We ran DFT (LDA) on bismuth at the tellurium position (BiTe) in Hf3S5Te (P3m1) (1/4 substitution) (remark: doubtful: it includes the strain energy of another functional's geometry) and found that its substitution energy E_sub is 1.11 eV.
When a neutral native calcium interstitial (Ca_i) in LaMg8Ca3 (R3m) (cell size N_atoms = 48) is calculated with optB88-vdW, the near-Fermi-level density of states (DOS, window half-width ≈ 0.4 eV) is 0.696 states/eV per atom.
When Pt4ThLaSi4 (C2/m) is calculated with r2SCAN+rVV10, the near-Fermi-level density of states (DOS, window half-width ≈ 0.4 eV) is 0.519 states/eV per atom.
When sulfur at the antimony position (SSb) (next to 1 In and 5 Sn) in Sn2InSb3 (I4/mmm) (1/15 substitution) is calculated with DFT-HSE06 (remark: doubtful: it includes the strain energy of another functional's geometry), the substitution energy E_sub is -0.61 eV.
When the (001) surface of CsC2N5 (C2/c) (d_slab = 6.0 Å) is calculated with DFT-r2SCAN, the VBM depth below vacuum is 6.85 eV.
We ran PET-MAD-S 1.6 (machine-learned potential) on phosphorus at the tellurium position (PTe) (site 3 of 3) in Y8Sb3Te4 (C2/m) (1/8 substitution) and found that its substitution energy E_sub is -0.89 eV.
When silver at the lead position (AgPb) in a sheet of PbI2 (1/12 substitution) is calculated with DFT-r2SCAN, the vacuum work function is 6.43 eV.
We ran DFT-r2SCAN on the (110) surface of Ba4SbBr5 (C2/m) (d_slab = 4.7 Å) and found that its specific surface energy is 0.28 J/m^2.
We ran r2SCAN+D3(BJ) on P substituting for S (site 1 of 3) in PtTa2S6 (C2/m) (1 in 18) and found that its unit-cell parameter a is 11.89 Å, its unit-cell edge length b is 3.250 Å, its length of lattice vector c is 9.974 Å, its average distance from the impurity site to the 3 nearest atoms is 2.483 Å and its ΔV/V (per-atom volumes) is -0.389 %.
When RhNb (Pmma) is calculated with v2-sregTM, the near-Fermi-level density of states (DOS, window half-width ≈ 0.4 eV) is 0.893 states/eV per atom.
When a neutral Ni-on-Si antisite in Ni2Si (Pmmn) (36-atom cell) is calculated with DFT-r2SCAN, the near-Fermi-level density of states (DOS, window half-width ≈ 0.4 eV) is 0.624 states/eV per atom.
When a neutral oxygen interstitial defect (O_i) in Al2InBP4 (R3m) (cell size N_atoms = 32) is calculated with GW (G0W0@r2SCAN), the calculated max. energy gap near EF is 0.750 eV and the calculated highest occupied to lowest unoccupied eigenvalue gap is 0.750 eV.
When the (100) surface of Cu2AgPt (I4/mmm) (d_slab = 4.0 Å) is calculated with EAM (force field), the specific surface energy is 1.67 J/m^2.
We ran DFT-HSE06 on TlCuTiTe3 (P21/m) (remark: doubtful: it includes the strain energy of another functional's geometry) and found that its formation energy is -0.59 eV/atom.
We ran DFT-HSE06 on zirconium at the tantalum position (ZrTa) (next to 2 Ir and 6 W) in IrW3Ta4 (Pmmm) (1/16 substitution) and found that its substitution energy E_sub is 0.61 eV.
We ran SOGGA on the (100) surface of AlCuPt2 (I4/mmm) (d_slab = 4.0 Å) and found that its vacuum work function is 5.08 eV.